{"formula": "Y3Sc4N7", "sg": "No. 166", "case": "yttrium-site titanium (Ti_Y) (site 1 of 2), 1 in 9", "xc": "SCAN+rVV10", "remark": "doubtful: it includes the strain energy of another functional's geometry", "substitutional energy [eV]": 0.18}
{"formula": "Ga3Al2P3Sb2", "sg": "No. 8", "case": "phosphorus-site arsenic (As_P) (site 2 of 2), 1 in 9", "xc": "r²SCAN+SOC", "remark": "doubtful: it includes the strain energy of another functional's geometry", "substitutional energy [eV]": 0.10}
{"formula": "RuNi4Al5", "sg": "P4/mmm", "case": "Cd substituting for Al (site 3 of 3), 1 in 20", "xc": "DFT-r2SCAN", "substitutional energy [eV]": 1.83}
{"formula": "SrSb2", "sg": "No. 11", "case": "strontium-site zirconium (Zr_Sr), 1 in 8", "xc": "DFT-HSE06", "remark": "doubtful: it includes the strain energy of another functional's geometry", "substitutional energy [eV]": 1.68}
{"formula": "Ba3Mg4La", "sg": "No. 123", "case": "lanthanum-site zirconium (Zr_La), 1 in 4", "xc": "r²SCAN+D3(BJ)-ATM", "substitutional energy [eV]": 0.84}
{"formula": "Ga3AlNP3", "sg": "No. 25", "case": "aluminum-site germanium (Ge_Al), 1 in 4", "xc": "MS0", "remark": "doubtful: it includes the strain energy of another functional's geometry", "substitutional energy [eV]": 2.14}
{"formula": "NbAs", "sg": "No. 109", "case": "arsenic-site manganese (Mn_As), 1 in 18", "xc": "DFT-r2SCAN", "remark": "doubtful", "substitutional energy [eV]": 3.99}
{"formula": "Hf2Ti6C5", "sg": "No. 8", "case": "hafnium-site molybdenum (Mo_Hf) (4-fold site), 1 in 4", "xc": "DFT-HSE06", "substitutional energy [eV]": 0.64}